DFT results

crystal & space group & system & theory & remark & result \\
\hline
Rb2NaInICl3 & Pm & - & PBEsol & - & mean electronic relative permittivity 3.128; long-wavelength refractive index (mean over directions) 1.769 \\
InGa2As3 & Cmc21 & - & HSE06 & - & calculated band gap 0.9 eV \\
LaCuO₂ & Pmma, #51 & - & r2SCAN & - & lowest optical phonon at the zone centre (negative if imaginary) -77.78 cm⁻¹ \\
TiPtCuZn & I4̄m2, #119 & - & LDA & - & calculated band gap 0.0 eV \\
Ca2HgNAs & P4/mmm & - & PET-OMAD-S (machine-learned potential) & - & bulk modulus 68 GPa \\
Nb₄Au & Fmmm, #69 & - & r2SCAN & - & lattice constant a 3.450 Å; lattice constant b 4.405 Å; lattice constant c 23.41 Å; density 10.62 g/cm³; mean distance to the nearest neighbour 2.798 Å; mean distance from Nb to its 14 nearest neighbours 3.044 Å \\
ScTiCu4In2 & P4/mmm & - & SCAN & - & volume 15 Å³/atom \\
Sc2PdPtZn & Cm & - & r2SCAN & - & density of states within about 0.4 eV of the Fermi level 0.606 states/eV per atom; highest zone-centre vibration of the computed cell 265.2 cm⁻¹; energy of mixing from Sc2Pd2Zn and Sc2Pt2Zn in the Immm structure -7.907 meV/atom \\
BeMgSn₂As₄ & I4̄2m, #121 & - & HSE06 & - & calculated band gap 0.8 eV \\
K2RbSc3Te6 & Cm & - & PBEsol & without LO-TO splitting & highest zone-center phonon 241 cm-1 \\
AlBP₂ & R3m, #160 & at 4 GPa & r2SCAN & - & volume 15 Å³/atom \\
RuNO₂F₆ & Cmmm, #65 & at 4.5 GPa & r2SCANh & - & calculated band gap 3.0 eV \\
PbZnS₂ & Pmn2₁, #31 & - & vdW-DF-cx & - & hole mass (harmonic mean over directions) 0.347 m_e \\
NaLiCa₂SbP & Pm, #6 & - & PET-MAD-S 1.6 (machine-learned potential) & - & shear modulus (Hill average) 17.54 GPa; Young's modulus (Hill average) 45.08 GPa; highest zone-centre vibration of the computed cell 326.7 cm⁻¹; Poisson's ratio (Hill average) 0.285; longitudinal speed of sound in a polycrystal 4.716 km/s; transverse speed of sound in a polycrystal 2.585 km/s \\
AuSi & Pnma, #62 & on the lattice of AuAl & PBEsol & - & density of states within about 0.2 eV of the Fermi level 0.382 states/eV per atom \\
KIBr2 & P63/mmc & - & HSE06 & - & calculated band gap 3.0 eV \\
indium vanadate-I & - & - & mBEEF & - & calculated band gap 3.3 eV \\
HfAlSe & P4/nmm, #129 & on the lattice of HfGaSe & SCAN & - & density of states within about 0.2 eV of the Fermi level 0.399 states/eV per atom \\
cadmium tin nitride (CdSnN₂) & I4̄2d, #122 & - & WC & - & lowest optical phonon at the zone centre (negative if imaginary) 98.01 cm⁻¹ \\
ZnNbPt2 & P4/mmm & on the lattice of MgNbPt2 & PET-OMAD-S (machine-learned potential) & without LO-TO splitting & highest zone-center phonon 203 cm-1 \\
TaNb₂Au₆ & R3̄m, #166 & at 8 GPa & r2SCAN & - & change in volume -3.567 % \\
Hf₃Se₂ & I4/mmm, #139 & - & r2SCAN+D3(BJ) & - & density 10.96 g/cm³; mean distance to the nearest neighbour 2.737 Å; lattice constant a 3.536 Å; lattice constant c 16.81 Å; mean distance from the Se site to its 5 nearest neighbours 2.737 Å \\
Ba₃TiS₄O & R3m, #160 & - & PBEsol & - & shear modulus (Hill average) 6.61 GPa; Young's modulus (Hill average) 18.80 GPa; elastic constant C11 65.38 GPa; elastic constant C12 52.20 GPa; elastic constant C13 26.31 GPa \\
Co₃Ag₂Al & C2/m, #12 & - & PBEsol & - & volume 13 Å³/atom \\